DFT results

PBEsol gives the (010) surface of orthorhombic TiRuO4 in Cmmm (d_slab = 6.6 Å) a density of states N(E) averaged over approximately EF ± 0.2 eV of 0.693 states/eV per atom, a spin polarisation near the Fermi level of -4.24 % and a largest local spin magnetic moment μ_spin of 0.630 μB.

PBEsol gives a neutral Ge vacancy (site 2 of 3) in SnGe3Si2N8 in Pm (28-atom cell) (remark: doubtful: the moment doesn't fit the electron count, so bands are partly filled on this k-mesh) a net spin magnetisation per cell of 3.5 μB and a largest local spin magnetic moment μ_spin of 0.715 μB.